ErFe2Si2 (I4/mmm) was studied in r2SCAN meta-GGA (remark: metallic, and in good metals electrons carry most of the heat), where its Pugh's ductility index (B/G) equals 1.87, its longitudinal wave velocity equals 5.62 km s⁻¹, its transverse speed of sound equals 3.14 km s⁻¹, its average sound speed v_avg equals 3.50 km s⁻¹, its θ_D equals 420 K and its amorphous limit of the lattice thermal conductivity equals 1.1 W/m-K.
the calcium gold nitride Ca2AuN (R3m) was studied in r2SCAN meta-GGA, where its Pugh's ductility index (B/G) equals 1.90, its longitudinal wave velocity equals 4.15 km s⁻¹, its transverse speed of sound equals 2.31 km s⁻¹, its average sound speed v_avg equals 2.57 km s⁻¹, its θ_D equals 282 K and its amorphous limit of the lattice thermal conductivity equals 0.66 W/m-K.
Within r2SCAN meta-GGA, the yttrium manganese copper carbide Y2MnCuC (P4/mmm) (remark: metallic, and in good metals electrons carry most of the heat) is found to have a Pugh's ductility index (B/G) of 1.53, a longitudinal wave velocity of 5.62 km s⁻¹, a transverse speed of sound of 3.32 km s⁻¹, an average sound speed v_avg of 3.68 km s⁻¹, a θ_D of 413 K and an amorphous limit of the lattice thermal conductivity of 0.97 W/m-K.
Within r²SCAN+U, the manganese titanium oxide MnTiO4 (P21/c) is found to have a Pugh's ductility index (B/G) of 1.91, a longitudinal wave velocity of 9.25 km s⁻¹, a transverse speed of sound of 5.14 km s⁻¹, an average sound speed v_avg of 5.72 km s⁻¹, a θ_D of 794 K and an amorphous limit of the lattice thermal conductivity of 2.4 W/m-K.
Within r²SCAN+U, RuFeLaSrO6 (Pc) is found to have a Pugh's ductility index (B/G) of 2.39, a longitudinal wave velocity of 6.51 km s⁻¹, a transverse speed of sound of 3.38 km s⁻¹, an average sound speed v_avg of 3.78 km s⁻¹, a θ_D of 489 K and an amorphous limit of the lattice thermal conductivity of 1.4 W/m-K.
Within r2SCAN meta-GGA, the palladium gold telluride Pd4AuTe (Cmmm) (remark: metallic, and in good metals electrons carry most of the heat) is found to have a Pugh's ductility index (B/G) of 7.48, a longitudinal wave velocity of 3.76 km s⁻¹, a transverse speed of sound of 1.27 km s⁻¹, an average sound speed v_avg of 1.44 km s⁻¹, a θ_D of 168 K and an amorphous limit of the lattice thermal conductivity of 0.54 W/m-K.
the iron palladium phosphide FePdP6 (C2/m) was studied in r2SCAN meta-GGA (remark: metallic, and in good metals electrons carry most of the heat), where its Pugh's ductility index (B/G) equals 1.36, its longitudinal wave velocity equals 7.90 km s⁻¹, its transverse speed of sound equals 4.81 km s⁻¹, its average sound speed v_avg equals 5.31 km s⁻¹, its θ_D equals 635 K and its amorphous limit of the lattice thermal conductivity equals 1.6 W/m-K.
Within r2SCAN meta-GGA, the gadolinium oxide GdO2 (C2/m) is found to have a Pugh's ductility index (B/G) of 2.57, a longitudinal wave velocity of 5.41 km s⁻¹, a transverse speed of sound of 2.74 km s⁻¹, an average sound speed v_avg of 3.07 km s⁻¹, a θ_D of 384 K and an amorphous limit of the lattice thermal conductivity of 1.1 W/m-K.
Within r2SCAN meta-GGA, ZrCoPdIn intermetallic (F-43m) (remark: metallic, and in good metals electrons carry most of the heat) is found to have a Pugh's ductility index (B/G) of 2.33, a longitudinal wave velocity of 4.99 km s⁻¹, a transverse speed of sound of 2.61 km s⁻¹, an average sound speed v_avg of 2.92 km s⁻¹, a θ_D of 338 K and an amorphous limit of the lattice thermal conductivity of 0.86 W/m-K.
WNi2Pt2 intermetallic (C2/m) was studied in r2SCAN meta-GGA (remark: metallic, and in good metals electrons carry most of the heat), where its Pugh's ductility index (B/G) equals 2.59, its longitudinal wave velocity equals 4.95 km s⁻¹, its transverse speed of sound equals 2.50 km s⁻¹, its average sound speed v_avg equals 2.81 km s⁻¹, its θ_D equals 352 K and its amorphous limit of the lattice thermal conductivity equals 0.98 W/m-K.
Ca3GaN (Pm-3m) was studied in r2SCAN meta-GGA (remark: metallic, and in good metals electrons carry most of the heat), where its Pugh's ductility index (B/G) equals 1.36, its longitudinal wave velocity equals 6.05 km s⁻¹, its transverse speed of sound equals 3.69 km s⁻¹, its average sound speed v_avg equals 4.08 km s⁻¹, its θ_D equals 428 K and its amorphous limit of the lattice thermal conductivity equals 0.93 W/m-K.
Y2VPt9 intermetallic (P4/mmm) was studied in r2SCAN meta-GGA (remark: metallic, and in good metals electrons carry most of the heat), where its Pugh's ductility index (B/G) equals 2.42, its longitudinal wave velocity equals 4.34 km s⁻¹, its transverse speed of sound equals 2.24 km s⁻¹, its average sound speed v_avg equals 2.51 km s⁻¹, its θ_D equals 294 K and its amorphous limit of the lattice thermal conductivity equals 0.76 W/m-K.
Within r2SCAN meta-GGA, YMgB (Cmcm) (remark: metallic, and in good metals electrons carry most of the heat) is found to have a Pugh's ductility index (B/G) of 1.32, a longitudinal wave velocity of 5.73 km s⁻¹, a transverse speed of sound of 3.52 km s⁻¹, an average sound speed v_avg of 3.88 km s⁻¹, a θ_D of 431 K and an amorphous limit of the lattice thermal conductivity of 0.99 W/m-K.
rock-salt scandium nitride was studied in r2SCAN meta-GGA, where its Pugh's ductility index (B/G) equals 1.26, its longitudinal wave velocity equals 10.1 km s⁻¹, its transverse speed of sound equals 6.26 km s⁻¹, its average sound speed v_avg equals 6.91 km s⁻¹, its θ_D equals 914 K and its amorphous limit of the lattice thermal conductivity equals 2.5 W/m-K. Experiment gives ScN (Fm-3m) a Debye temperature of 721 K.
SrMg2Al9 (R-3m) was studied in r2SCAN meta-GGA (remark: metallic, and in good metals electrons carry most of the heat), where its Pugh's ductility index (B/G) equals 2.79, its longitudinal wave velocity equals 5.97 km s⁻¹, its transverse speed of sound equals 2.94 km s⁻¹, its average sound speed v_avg equals 3.30 km s⁻¹, its θ_D equals 365 K and its amorphous limit of the lattice thermal conductivity equals 0.91 W/m-K.
SrCo4Al8 (I4/mmm) was studied in r2SCAN meta-GGA (remark: metallic, and in good metals electrons carry most of the heat), where its Pugh's ductility index (B/G) equals 1.36, its longitudinal wave velocity equals 6.97 km s⁻¹, its transverse speed of sound equals 4.25 km s⁻¹, its average sound speed v_avg equals 4.69 km s⁻¹, its θ_D equals 570 K and its amorphous limit of the lattice thermal conductivity equals 1.4 W/m-K.
Within r2SCAN meta-GGA, ScRu2 (P63/mmc) (remark: metallic, and in good metals electrons carry most of the heat) is found to have a Pugh's ductility index (B/G) of 3.95, a longitudinal wave velocity of 5.69 km s⁻¹, a transverse speed of sound of 2.48 km s⁻¹, an average sound speed v_avg of 2.80 km s⁻¹, a θ_D of 329 K and an amorphous limit of the lattice thermal conductivity of 0.93 W/m-K.
Ba5Si2As (I4/mcm) was studied in r2SCAN meta-GGA, where its Pugh's ductility index (B/G) equals 1.71, its longitudinal wave velocity equals 3.35 km s⁻¹, its transverse speed of sound equals 1.92 km s⁻¹, its average sound speed v_avg equals 2.13 km s⁻¹, its θ_D equals 191 K and its amorphous limit of the lattice thermal conductivity equals 0.36 W/m-K.
Within r2SCAN meta-GGA, LaAgAl3 intermetallic (Cmcm) (remark: metallic, and in good metals electrons carry most of the heat) is found to have a Pugh's ductility index (B/G) of 2.02, a longitudinal wave velocity of 5.09 km s⁻¹, a transverse speed of sound of 2.78 km s⁻¹, an average sound speed v_avg of 3.10 km s⁻¹, a θ_D of 334 K and an amorphous limit of the lattice thermal conductivity of 0.78 W/m-K.
Within r2SCAN meta-GGA, Ga2RhNiCo2Mn2 (P-4m2) (remark: metallic, and in good metals electrons carry most of the heat) is found to have a Pugh's ductility index (B/G) of 2.08, a longitudinal wave velocity of 5.72 km s⁻¹, a transverse speed of sound of 3.10 km s⁻¹, an average sound speed v_avg of 3.46 km s⁻¹, a θ_D of 446 K and an amorphous limit of the lattice thermal conductivity of 1.2 W/m-K.
VNiP (Pnma) was studied in r2SCAN meta-GGA (remark: metallic, and in good metals electrons carry most of the heat), where its Pugh's ductility index (B/G) equals 1.70, its longitudinal wave velocity equals 6.95 km s⁻¹, its transverse speed of sound equals 3.99 km s⁻¹, its average sound speed v_avg equals 4.43 km s⁻¹, its θ_D equals 582 K and its amorphous limit of the lattice thermal conductivity equals 1.6 W/m-K.
Within r2SCAN meta-GGA, the hafnium zirconium nitride Hf3Zr2N4 (C2/m) (remark: metallic, and in good metals electrons carry most of the heat) is found to have a Pugh's ductility index (B/G) of 1.83, a longitudinal wave velocity of 6.01 km s⁻¹, a transverse speed of sound of 3.38 km s⁻¹, an average sound speed v_avg of 3.77 km s⁻¹, a θ_D of 475 K and an amorphous limit of the lattice thermal conductivity of 1.3 W/m-K.
CaMnC2O6 (R-3) was studied in r²SCAN+U, where its Pugh's ductility index (B/G) equals 2.48, its longitudinal wave velocity equals 6.82 km s⁻¹, its transverse speed of sound equals 3.49 km s⁻¹, its average sound speed v_avg equals 3.91 km s⁻¹, its θ_D equals 520 K and its amorphous limit of the lattice thermal conductivity equals 1.5 W/m-K.
Within r2SCAN meta-GGA, ZnCePN (R-3m) is found to have a Pugh's ductility index (B/G) of 1.86, a longitudinal wave velocity of 5.46 km s⁻¹, a transverse speed of sound of 3.06 km s⁻¹, an average sound speed v_avg of 3.40 km s⁻¹, a θ_D of 392 K and an amorphous limit of the lattice thermal conductivity of 0.97 W/m-K.